First-principles data

Q: What does DFT-PBE give for the (110) facet of intermetallic FeCo2Pd (P4mm) (3.7 Å slab)?
A: The average DOS within approximately ±0.2 eV of the Fermi level is 1.005 states/eV per atom, the spin polarization ratio near the Fermi energy is -61.75 % and the maximum atom-resolved spin moment is 2.962 μB.

Task: estimate the DFT-PBEsol result for the (11-20) facet of PtCoO2 delafossite (5.6 Å slab).
Answer: average DOS within approximately ±0.2 eV of the Fermi level 0.606 states/eV per atom

Q: What does PW91 give for the (001) surface of rock-salt ScSb (Fm-3m) (5.9 Å film) (remark: doubtful)?
A: The average DOS within approximately ±0.2 eV of the Fermi level is 0.140 states/eV per atom.

Task: estimate the DFT (r2SCAN) result for the (001) surface of TiGeSi (C2/c) (6.5 Å film).
Answer: average DOS within approximately ±0.2 eV of the Fermi level 0.869 states/eV per atom

Q: What does DFT-PBEsol give for the (111) facet of gamma′-TiCo3 (4.1 Å slab)?
A: The average DOS within approximately ±0.2 eV of the Fermi level is 1.236 states/eV per atom, the spin polarization ratio near the Fermi energy is -48.60 % and the maximum atom-resolved spin moment is 1.218 μB.

Task: estimate the DFT-PBE result for intermetallic Pt2Sn3 (P63/mmc).
Answer: average DOS within approximately ±0.2 eV of the Fermi level 0.324 states/eV per atom

Task: estimate the DFT (r2SCAN) result for the (010) facet of TaNbAsP (Imm2) (6.8 Å slab).
Answer: average DOS within approximately ±0.2 eV of the Fermi level 0.553 states/eV per atom

Q: What does DFT-PBEsol give for the (11-20) facet of intermetallic Ru2NiCu (R-3m) (5.2 Å slab)?
A: The average DOS within approximately ±0.2 eV of the Fermi level is 1.643 states/eV per atom.